DFT results

| Crystal | System | Functional | Remark | Energy of the heaped or upright form less the flat-lying form [eV] |
|---|---|---|---|---|
| a 4-atom Ag cluster on bare RuAl(110) | unreacted with the surface | r2SCAN+rVV10 | this method missed its lab check; the program warned about an electronic state; the slab's magnetism may be an artefact | 1.02 |
| a 4-atom Sn cluster on monolayer MoTe2 | unreacted with the surface | GGA-PBEsol | the same calculation in r2SCAN+rVV10 missed its lab check | 0.60 |
| supported Sn_6 cluster on NH<sub>2</sub>- and NH-covered β-Si<sub>3</sub>N<sub>4</sub>(10-10) (4.5 and 4.5 per nm², respectively) | unreacted adsorbed state | rev-vdW-DF2 | the same calculation in r2SCAN+rVV10 missed its lab check; the flat form isn't level | -1.31 |